- HfO2 (Pca21), F on O's site next to Ti on Hf's site, charge -1, spin 1, on the O site with 3 Hf at a mean 2.10 Å, about C1 symmetry, nucleus: Hf with 7 O at 2.06 to 2.29 Å, 3.48 Å from the atom with the most spin: DD-PBE0 on HSE06 geometries (remark: hardly checked against measurements for such a metal; the electron may be partly the host's own; the isotropic part lacks core polarization) A_iso(¹⁷⁷Hf) 2.79 MHz, ¹⁷⁷Hf anisotropic hyperfine parameter b (A∥ = a + 2b) 0.12 MHz
- HfZrO4 (Pc), Ta on Hf's site next to a vacancy of O, polar orthorhombic phase, Hf and Zr in alternate (001) planes, charge 0, spin 1/2, on the O site with 2 Hf and 2 Zr at a mean 2.19 Å, about C1 symmetry, nucleus: Hf with 7 O at 2.04 to 2.25 Å, 3.51 Å from the atom with the most spin: r²SCAN on HSE06 geometries (remark: hardly checked against measurements for such a metal; the isotropic part lacks core polarization) A_iso(¹⁷⁷Hf) 15.8 MHz, ¹⁷⁷Hf anisotropic hyperfine parameter b (A∥ = a + 2b) 0.53 MHz